Calculated properties

a-InGaZnO (In:Ga:Zn = 1:1:2), O atom (bonded to 4 Zn at 1.90 to 2.02 Å), quenched sample no. 8, free of defects
functional: r²SCAN
remark: such values missed their lab check; a learned potential made the glass
quadrupole coupling C_Q of ¹⁷O: 3.16 MHz
field-gradient asymmetry η: 0.65

amorphous Ga-Zn oxide (Ga:Zn = 5:1), O atom (bonded to 3 Ga; 3.10 Å from the defect) at interstitial H (charge -1; as a hydroxyl; nearest metals Ga at 2.5 Å, Zn at 2.5 Å, Ga at 2.6 Å, Ga at 2.7 Å and Ga at 2.9 Å)
functional: HSE06 on r2SCAN geometries
remark: such values missed their lab check; a learned potential made the glass; metals trap two of the electrons
quadrupole coupling C_Q of ¹⁷O: 5.84 MHz

amorphous oxide of In and Ga in the atomic ratio 3:1, O atom (bonded to 1 In and 2 Ga; 2.91 Å from the defect) at an O vacancy with one H 2.3 Å away (charge -1; as H on metal; the missing O was bonded to 4 In; the metals nearest to the vacant site are Ga at 1.6 Å, In at 2.2 Å, In at 2.3 Å, In at 2.6 Å and In at 3.7 Å)
functional: r²SCAN
remark: such values missed their lab check; a learned potential made the glass; it may ionize in a larger cell; metals trap two of the electrons, and in HSE06 such forms are almost never as stable as charge +1
quadrupole coupling C_Q of ¹⁷O: 4.63 MHz
field-gradient asymmetry η: 0.15

a-InGaZnO (In:Ga:Zn = 5:1:6), O atom (bonded to 2 In and 2 Zn; 3.85 Å from the defect) at interstitial H (charge -1; as H on metal; nearest metals Zn at 1.6 Å, In at 2.0 Å, In at 3.3 Å, In at 3.3 Å and Zn at 3.4 Å)
functional: HSE06 on r2SCAN geometries
remark: such values missed their lab check; a learned potential made the glass; usually not the lowest form at this charge
quadrupole coupling C_Q of ¹⁷O: -2.67 MHz

a-InGaZnO (In:Ga:Zn = 3:1:1), O atom (bonded to 1 In and 2 Ga; 2.30 Å from the defect) at interstitial H (charge -1; as a hydroxyl; nearest metals Ga at 2.5 Å, In at 2.6 Å, In at 2.6 Å, Ga at 2.6 Å and In at 3.1 Å)
functional: HSE06 on r2SCAN geometries
remark: such values missed their lab check; a learned potential made the glass; metals trap two of the electrons, and in HSE06 such forms are almost never as stable as charge +1
quadrupole coupling C_Q of ¹⁷O: 6.85 MHz

amorphous In-Ga-Zn oxide (In:Ga:Zn = 1:4:1), O atom (bonded to 3 Ga; 2.43 Å from the defect) at an O vacancy holding one H (charge -1; as H on metal; the missing O was bonded to 3 Ga; nearest metals Ga at 1.6 Å, Ga at 1.7 Å, Ga at 2.1 Å, Ga at 3.4 Å and Ga at 3.5 Å)
functional: r²SCAN
remark: such values missed their lab check; a learned potential made the glass; metals trap two of the electrons, and in HSE06 such forms are almost never as stable as charge +1
quadrupole coupling C_Q of ¹⁷O: 5.91 MHz
field-gradient asymmetry η: 0.16

a-InGaZnO (In:Ga:Zn = 5:1:3), O atom (of a hydroxyl; neighbours Zn at 2.02 Å (which has 4 O), Zn at 2.03 Å (4 O), Zn at 2.08 Å (4 O); H at 0.997 Å; 1.0 Å from the defect) at interstitial H (charge +1; as a hydroxyl; nearest metals Zn at 2.3 Å, Zn at 2.4 Å, Zn at 2.6 Å, In at 2.8 Å and Zn at 3.0 Å)
functional: r²SCAN
remark: such values missed their lab check; a learned potential made the glass
quadrupole coupling C_Q of ¹⁷O: -3.95 MHz
field-gradient asymmetry η: 0.58

amorphous oxide of In and Ga in the atomic ratio 1:2, O atom (bonded to 1 In and 2 Ga; 3.14 Å from the defect) at an O vacancy with one H 3.4 Å away (charge +1; as H on metal; the missing O was bonded to 1 In and 3 Ga; the metals nearest to the vacant site are Ga at 1.8 Å, Ga at 2.0 Å, Ga at 2.2 Å, In at 2.7 Å and Ga at 3.3 Å)
functional: LAK on r2SCAN geometries
remark: such values missed their lab check; a learned potential made the glass
quadrupole coupling C_Q of ¹⁷O: 5.15 MHz

a-InGaZnO (In:Ga:Zn = 3:1:2), O atom (bonded to 2 In and 1 Ga; 2.58 Å from the defect) at an O vacancy with one H 4.4 Å away (charge -1; as H on metal; the missing O was bonded to 3 In; the metals nearest to the vacant site are In at 1.5 Å, In at 2.2 Å, Ga at 2.5 Å, In at 2.7 Å and In at 3.5 Å)
functional: r²SCAN
remark: such values missed their lab check; a learned potential made the glass; it may ionize in a larger cell; metals trap two of the electrons, and in HSE06 such forms are almost never as stable as charge +1; includes a lasting rearrangement of the glass
quadrupole coupling C_Q of ¹⁷O: 6.20 MHz
field-gradient asymmetry η: 0.69

amorphous In-Zn oxide (In:Zn = 1:2), O atom (bonded to 4 In; 3.52 Å from the defect) at interstitial H (charge +1; as a hydroxyl; nearest metals Zn at 2.3 Å, Zn at 2.4 Å, In at 2.5 Å, Zn at 2.5 Å and Zn at 2.6 Å)
functional: r²SCAN
remark: such values missed their lab check; a learned potential made the glass
quadrupole coupling C_Q of ¹⁷O: 1.47 MHz
field-gradient asymmetry η: 0.71

amorphous In-Zn oxide (In:Zn = 1:5), O atom (neighbours Zn at 1.95 Å (which has 5 O), Zn at 1.99 Å (4 O), Zn at 2.02 Å (4 O), In at 2.08 Å (4 O); 2.54 Å from the defect) at interstitial H (charge -1; as H on metal; nearest metals Zn at 1.7 Å, In at 1.9 Å, In at 2.8 Å, Zn at 2.8 Å and Zn at 2.9 Å)
functional: LAK on r2SCAN geometries
remark: such values missed their lab check; a learned potential made the glass; usually not the lowest form at this charge
quadrupole coupling C_Q of ¹⁷O: 1.43 MHz
field-gradient asymmetry η: 0.39

amorphous In$_{2}$O$_{3}$, O atom (bonded to 4 In; 2.76 Å from the defect) at an O vacancy holding two H (charge 0; as two H on metals; the missing O was bonded to 4 In; nearest metals In at 2.0 Å, In at 2.2 Å, In at 2.3 Å, In at 2.4 Å and In at 3.3 Å)
functional: HSE06 on r2SCAN geometries
remark: such values missed their lab check; a learned potential made the glass
quadrupole coupling C_Q of ¹⁷O: 1.57 MHz